rev-vdW-DF2//r²SCAN+rVV10 predicts that HCOOH/Si(100)-(2×1) with NH$_{2}$ and H on opposite ends of each dimer and every NH$_{2}$ on the same side of the row (molecular adsorption, coverage 0.85 nm⁻²) (remark: not checked against measurements; at best metastable, as a reacted form is lower in r2SCAN+rVV10) has an electronic adsorption energy ΔE$_{ads}$, exothermic negative of -0.65 eV.
RPA@PBEsol//r²SCAN+rVV10 predicts that WF6 adsorbed on α-quartz SiO2(0001) with 9.7 geminal silanols per nm² (coverage 0.70 per nm², intact) (remark: not checked against measurements) has an electronic adsorption energy ΔE$_{ads}$, exothermic negative of -0.23 eV.
rev-vdW-DF2//r²SCAN+rVV10 gives HCHO adsorbed on hydroxylated α-Al2O3(0001), with 15.3 bridging OH per nm² (coverage 0.73 per nm², intact) (remark: not checked against measurements) an electronic adsorption energy ΔE$_{ads}$, exothermic negative of -0.47 eV.
r²SCAN+rVV10 predicts that Zr(NEtMe)4 adsorbed on Ru(0001), with a quarter layer of O in hcp hollows (2×2) (molecular adsorption, coverage 0.57 nm⁻²) (remark: not checked against measurements) has an electronic adsorption energy ΔE$_{ads}$, exothermic negative of -3.01 eV.